{"compound": "adsorbed MoOCl2 on Mo(110)", "method": "rev-vdW-DF2", "remark": "some starts fell apart, so it may be short-lived", "shortest Mo_ads–Mo_surf distance [Å]": 2.46, "d(Cl_ads–Mo_surf), shortest [Å]": 2.57, "d(O_ads–Mo_surf), shortest [Å]": 2.10, "longest molybdenum-chlorine bond length in the adsorbate [Å]": 2.54, "intramolecular Mo–O bond length of the adsorbed species [Å]": 2.12}
{"compound": "Mo(H2O)(NH2) adsorbed on Mo/N-terminated β-Mo2N(001)", "method": "rev-vdW-DF2", "shortest Mo_ads–Mo_surf distance [Å]": 2.26, "d(N_ads–Mo_surf), shortest [Å]": 2.15, "intramolecular Mo–N bond length of the adsorbed species [Å]": 2.09, "intramolecular N–H bond length of the adsorbed species [Å]": 1.03, "intramolecular Mo–O bond length of the adsorbed species [Å]": 2.22, "longest oxygen-hydrogen bond length in the adsorbate [Å]": 0.99}